Computed values

## an O vacancy near the interface of SiO2 on 4H-SiC(1-100), 3.2 Å into the amorphous SiO2 from interface 2, at a site bonded to 2 Si
DFT (r2SCAN) results
remark: one site in one model; a metastable level in HSE06; not converged with the cell's size; the same calculation in HSE06 missed its lab check
transition level above valence band of 4H-SiC (+2/+1): 0.13 eV